First-principles data

Q: What does DFT-r2SCAN give for a titanium dopant on a molybdenum site in molybdenite (molybdenum disulfide) [P63/mmc] (2H polytype, at the measured lattice, charge 0) (remark: such values missed their lab check, which had only other elements)?
A: The S 2p binding-energy shift from the defect-free crystal in the initial-state approximation (average of 6 atoms 2.4 Å from the defect center) is -0.57 eV, the Mo 3d binding-energy shift from the defect-free crystal in the initial-state approximation (average of 6 atoms 3.2 Å from the defect center) is -0.22 eV and the S 2p binding-energy shift from the defect-free crystal in the initial-state approximation (average of 3 atoms 4.0 Å from the defect center) is -0.15 eV.